| Formula | Space group | System | Functional | Remark | Result |
|---|---|---|---|---|---|
| LiAgC2(11-20) slab | P-6m2 | 7.5 Å thin film | HSE06 | - | electron affinity χ 5.15 eV |
| TaAsTe | Immm | - | PBEsol | - | atomic volume 20.5 Å^3/atom |
| Cu2GeSTe2 | Cm | neutral germanium vacancy defect (Vac_Ge), 30-site supercell | r2SCAN | - | average outward relaxation of the first-neighbor shell around the defect -0.002 Å; maximum host-atom displacement 0.241 Å |
| Zr4NbC4 | I4/m | hafnium dopant on a zirconium site (Hf_Zr), substitution level 1/16 | r2SCAN+SOC | - | density of states within about 0.4 eV of the Fermi energy 0.400 states/eV per atom |
| BaMgAu2Ga(100) slab | I-4m2 | 8.9 Å thin film | HSE06 | doubtful | density of states within about 0.2 eV of the Fermi energy 0.379 states/eV per atom |
| Fe3Co2Pt4(001) slab | C2/m | 15.0 Å thin film | BEEF-vdW | - | work function 4.55 eV |
| Ba2EuSbO6 | Fm-3m | cesium dopant on a barium site (Cs_Ba), substitution level 1/8 | PBEsol | - | ΔE_sub 3.67 eV |
| HgIn2PbI2Cl2 | Cm | - | LAK | - | calculated energy gap 1.79 eV |